At the HSE12s level, Nb₂BiS₆ (C2/m, No. 12) (-1.5% biaxial strain in the (001) plane, other dimensions held) shows an electronic density of states near the Fermi level (within about 0.2 eV) of 0.098 states/eV per atom. At the DFT-LDA level, V₂Se₃Te (R3m, No. 160) (on the lattice of Mo2Se3Te) shows an electronic density of states near the Fermi level (within about 0.2 eV) of 0.463 states/eV per atom, a spin polarization near EF of -44.08 % and a largest atomic spin magnetic moment of 0.957 μB. According to r²SCAN, Sn₃Se₄ (C2/m, No. 12) (-2% biaxial strain in the (001) plane) has an electronic density of states near the Fermi level (within about 0.2 eV) of 0.363 states/eV per atom, a total energy per atom referenced to zero strain of 4.851 meV per atom and an average of the two in-plane principal stresses (tension taken as positive) of -1.350 GPa. At the r²SCAN level, V₃Cr₄Si (Pmmm, No. 47) shows an electronic density of states near the Fermi level (within about 0.2 eV) of 0.924 states/eV per atom. According to r²SCAN, CaZn (Cmcm) (+1.2% shear strain between [100] and [010]) has an electronic density of states near the Fermi level (within about 0.2 eV) of 0.748 states/eV per atom, a total energy per atom referenced to zero strain of 0.227 meV per atom and a shear stress τ of 0.228 GPa. At the r²SCAN level, Ni₂B (I4/mcm, No. 140) (+0.5% uniaxial strain along [001]) shows an electronic density of states near the Fermi level (within about 0.2 eV) of 0.580 states/eV per atom, a total energy per atom referenced to zero strain of 0.200 meV per atom and a uniaxial stress σ (positive in tension) of 1.477 GPa. According to GGA-PBEsol, EuMgAl₃ (I-4m2, No. 119) has an electronic density of states near the Fermi level (within about 0.2 eV) of 0.915 states/eV per atom, a spin polarization near EF of 71.23 %, an arithmetic mean of the Voigt and Reuss shear moduli of 39.37 GPa, a polycrystalline Young's modulus (Hill) of 95.53 GPa, an elastic modulus C11 of 88.09 GPa and an elastic modulus C12 of 37.73 GPa. According to TM, CuAuNiSn₂ (P3m1, No. 156) (on the lattice of CuAuAgSn2) has an electronic density of states near the Fermi level (within about 0.2 eV) of 0.395 states/eV per atom.